Calculated properties

| Crystal | System | Functional | Remark | ΔG°(25 °C) [kJ/mol] |
|---|---|---|---|---|
| aqueous conversion of [Ce(H3SiO4)(H2O)7]²⁺ (dodecahedral, doublet, ligand bound by 1 O, protonated at O ×3) to [Ce(H3SiO4)(H2O)8]²⁺ (capped square antiprismatic, doublet, ligand bound by 1 O, protonated at O ×3) | balanced by liquid water; ligand, in any protonation state: silicate | LC-ωPBE-D3(BJ)/SMD//B3LYP-D4 with no outer waters | not checked against measurements | 19.1 |